| Formula | Symmetry | Method | net spin moment [μB per atom] | experiment |
|---|---|---|---|---|
| Ba2PbThO6 | Fm-3m | r2SCAN | 0.0 | - |
| ZrIrSb | F-43m | r2SCAN+D3 | 0.0 | - |
| Pb₂HgF₆ | P31c, #159 | PBEsol | 0.0 | - |
| IrBS₃ | C2/c, #15 | r2SCAN | 0.0 | - |
| Li₂Ba₂LaN₃ | P3m1, #156 | rev-vdW-DF2 | 0.0 | - |
| CaYbO₂ | R-3m, #166 | PBE0 | 0.0 | - |
| Cs₄Ag₂Te₃ | I-4, #82 | r2SCAN | 0.0 | - |
| A-site-ordered perovskite YCu₃Mn₄O₁₂ | Im-3, #204 | r2SCAN | 0.5 | saturation moment per atom = 0.47 μB (distorted perovskite, NaMn7O12 type, 4.2 K, magnetisation isotherms) |
| CuCrF₆ | R-3, #148 | r2SCAN+U | 0.6 | - |
| ZrI₂Br | C2/m, #12 | r2SCAN | 0.0 | - |
| TlSiI3 | Pna21 | r2SCAN+rVV10 | 0.0 | - |
| Mg₂Ga₂S₅ | P-3m1, #164 | vdW-DF3-opt2 | 0.0 | - |